First-principles data

- Ti₂FeH₂ [I4/mmm]: DFT (r2SCAN) V/N 9.4 Å^3/atom